Simulation summary

1. bare m-HfO₂(001) in a rearranged geometry after 1:2 exchange of oxygen for chlorine at 5.7 O sites/nm², 1.05 nm^2 surface supercell: HSE06//r²SCAN+rVV10 (remark: a rebuilt layer, which a real surface needn't reach) vacuum level shift relative to the unmodified surface, referenced to the electrostatic potential deep in the slab 0.40 eV
2. initially bare β-Si₃N₄(101̄0) surface after substitution of 3 F for each of 1.5 N atoms per nm², 1.32 nm^2 surface supercell: RPBE//r²SCAN+rVV10 (remark: a rebuilt layer, which a real surface needn't reach) vacuum level shift relative to the unmodified surface, referenced to the electrostatic potential deep in the slab 0.40 eV
3. Si(100)-p(2×2) + 1.7 Br/nm², adsorbed on the bare buckled-dimer surface, 1.18 nm^2 surface supercell: r²SCAN+rVV10 (remark: this method missed its lab check on level shifts) vacuum level shift relative to the unmodified surface, referenced to the electrostatic potential deep in the slab 0.20 eV